Computed values

According to r²SCAN ΔSCF, Al on Ga's site next to F on O's site in InGaZnO4 (P2/m) (Ga and Zn ordered in rows, charge +1, on the O site with 1 Ga at 1.94 Å and 3 In at 2.21 to 2.23 Å, atom: O with 1 Al at 1.79 Å, 1 Ga at 1.91 Å and 1 Zn at 2.01 Å, 1.8 Å from the defect) (remark: such values missed their lab check) has a ΔEB(O 1s) relative to the same site in the perfect lattice of 0.35 eV, an O 1s core-level shift with respect to the site-averaged pristine bulk value of 0.62 eV, an initial-state component of the oxygen 1s XPS chemical shift, referenced to the same crystallographic site in the defect-free host of 0.10 eV and a screening contribution to the O 1s binding-energy shift with respect to the corresponding site in the pristine crystal of 0.25 eV.